Computed values

r²SCAN predicts that Zr3Cu4Ge6 in I4/mmm has a mean net atomic charge of Zr from Bader analysis of 1.53 e, a mean net atomic charge of Cu from Bader analysis of -0.13 e and a mean net atomic charge of Ge from Bader analysis of -0.68 e.

r²SCAN+U gives BaFe2(PO4)2 in P3_121 a mean net atomic charge of Ba from Bader analysis of 1.72 e, a mean net atomic charge of Fe from Bader analysis of 1.50 e, a mean net atomic charge of P from Bader analysis of 3.87 e and a mean net atomic charge of O from Bader analysis of -1.56 e.

r²SCAN gives NiPdCu in I4mm a mean net atomic charge of Ni from Bader analysis of 0.15 e, a mean net atomic charge of Pd from Bader analysis of -0.26 e and a mean net atomic charge of Cu from Bader analysis of 0.11 e.

r²SCAN gives La2ScPt4Al3 intermetallic in P-4m2 a mean net atomic charge of La from Bader analysis of 1.60 e, a mean net atomic charge of Sc from Bader analysis of 1.52 e, a mean net atomic charge of Pt from Bader analysis of -2.45 e and a mean net atomic charge of Al from Bader analysis of 1.70 e.